Computed values

HSE06 predicts that triclinic K₂Sb₂SSe₃ in P1, no. 1 (under 8 GPa pressure) has a cell volume per atom of 23.9 Å3/atom.